DFT results

| Compound | Symmetry | Theory | Result |
|---|---|---|---|
| CsNaPtAs2 | Cmcm | r²SCAN+rVV10 | nearest-neighbour As–As distance 2.41 Å; distance between the nearest platinum and arsenic atoms 2.51 Å; distance between the nearest sodium and platinum atoms 2.97 Å; distance between the nearest cesium and arsenic atoms 3.60 Å |
| CoGaAlO4 | P4122 | r²SCAN+U | K/G 2.26; P-wave velocity V_P 7.87 km s⁻¹; transverse sound velocity 4.15 km s⁻¹; average sound velocity 4.64 km s⁻¹; Θ_D 642 K; amorphous limit of the lattice thermal conductivity 1.9 W/(m K) |
| Sc5Sn2Si2 | Cmce | r²SCAN | absorption cross section per unit volume of a small sphere in water from 400 to 700 nm 16 μm²/μm³; absorption cross section per unit volume of a small sphere in water from 700 to 1350 nm 6.6 μm²/μm³ |
| Th6Mn23-type Yb6Fe23 | - | r²SCAN | real part ε_1 of the complex permittivity for 633 nm light -1.0; imaginary permittivity ε″ at 633 nm 19 |
| FeRu | P4/mmm | r²SCAN | real part ε_1 of the complex permittivity for 633 nm light -3.9; imaginary permittivity ε″ at 633 nm 36 |
| Mg2Au4Sn | C2/m | r²SCAN | real part ε_1 of the complex permittivity for 633 nm light -24; imaginary permittivity ε″ at 633 nm 22 |
| Rb3Mn2O8 | R-3m | r²SCAN+U | net spin moment 0.08 μ_B/atom |
| CaAu2F12 | P-4m2 | HSE | theoretical band gap 3.79 eV |
| Rb2LiTaSe4 | Fddd | r²SCAN+rVV10 | theoretical minimum direct energy gap 2.40 eV; theoretical band gap including spin-orbit coupling 2.32 eV |
| C10H10Cl2CoN2O2 | C2/c | r²SCAN+rVV10 | Bader partial charge averaged over N sites -1.37 e; Bader partial charge averaged over H sites 0.19 e; Bader partial charge averaged over Co sites 1.27 e; Bader partial charge averaged over C sites 0.35 e; Bader partial charge averaged over O sites -1.24 e; Bader partial charge averaged over Cl sites -0.71 e |
| K3Gd(C2O4)3·3H2O | P-1 | r²SCAN+rVV10 | m_e*[001] 10 m_e |
| LaMn2PN | Cmcm | r²SCAN | size of the N NMR quadrupolar coupling C_Q 0.281 MHz; highest N NQR frequency 0.278 MHz |